DFT results

crystal & space group & functional & remark & integrated molar absorption coefficient of the strongest IR line at the HSE06 level [km/mol per formula unit] & ΣI_IR/V (all modes, HSE06) [km/mol per Å³] & HSE06 IR intensity ratio I$_{max}$/ΣI [%] & HSE06 maximum zone-center phonon frequency without the non-analytical term correction [cm^-1] \\
\hline
Ba$_{2}$CeGeO$_{6}$ & Fm$\bar{3}$m & HSE06 & - & 4237 & 76.49 & 39 & 749 \\
alpha-SnS & Pnma & HSE06+D3 & relaxed again to a c axis 6% shorter than its try's & 625 & 36.16 & 37 & 272 \\
Sr$_{12}$Sn$_{4}$OS$_{15}$ & I$\bar{4}$3m & HSE06 & - & 4829 & 17.32 & 33 & 262 \\
nickel stannate & R$\bar{3}$ & HSE06 & - & 824 & 56.84 & 26 & 649 \\